Simulation summary

MgYRhCu (space group F-43m) by LAK -> average volume per atom 18.8 Å³ per atom
SrP (space group P-62m) by hybrid DFT (HSE06) -> calculated band-gap energy 1.15 eV
TiGeO4 (space group I4_1/a) by PBEsol+DMFT -> largest lasting magnetic moment of any d shell in the paramagnetic regime 0.000 μ_B, largest unscreened (instantaneous) d-shell local moment 1.156 μ_B
Ga3AlP3As (space group Pmm2) by PET-OMat-S (machine-learned potential) -> E_f -0.44 eV atom⁻¹
CaYPt2Cd (space group C2) by hybrid DFT (HSE06) -> calculated band-gap energy 0.00 eV
CaPt4Ag (space group F-43m) by DFT (r2SCAN) -> lattice parameter along the a axis 7.537 Å, density 14.40 g/cm³, avg. NN distance rNN 2.816 Å
AuAlSe2 (space group I-42d) by evGW@r2SCAN -> calculated band-gap energy 1.25 eV
molybdenum trioxide (space group P4/ncc) by DFT (r2SCAN) -> E_f -2.05 eV atom⁻¹ [experimental value: MoO3 (molybdite, Pnma): formation enthalpy -745.2 kJ/mol (298 K)]
Hf2ZnCu (space group P4/mmm) by PET-OMAD-S (machine-learned potential) -> E_f -0.17 eV atom⁻¹
HfTi4Mn (space group C2/m), (001) biaxial strain, ε = -3.6% by DFT (PBEsol) -> softest optical mode frequency at q = 0 (negative if unstable) 103.4 cm-1
WMoPt2 (space group Pmm2) by MACE-MPA-0 (machine-learned potential) -> average volume per atom 15.3 Å³ per atom
MgBe2ZnS4 (space group P-42m), (001) biaxial strain, ε = -1% by evGW0@r2SCAN -> calculated band-gap energy 4.84 eV